Calculated properties

Calculations on HfCl4 adsorbed on (2×2) oxygen-covered Ru(0001) surface (¼ ML in threefold hcp sites) (1.01 nm² cell) with r2SCAN+rVV10 (remark: not checked against measurements) yield a molecular adsorption energy (negative if bound) of -2.82 eV.

Calculations on (diisopropylamino)silane adsorbed on a full inhibitor layer of (dimethylamino)trimethylsilane (bound by SiMe3(NMe2) → SiC5H14N* + ½ H2; 2.0 per nm²), less one molecule per cell, on bare Mo(110) (1.54 nm² cell) with rev-vdW-DF2//r2SCAN+rVV10 (remark: not checked against measurements) yield a molecular adsorption energy (negative if bound) of -3.11 eV.